First-principles data

I$_4$Sn$_2$Te$_3$ in P$\bar{3}$m1, no. 164 was studied in hybrid DFT (HSE06), where its computed E$_g$^dir equals 1.13 eV.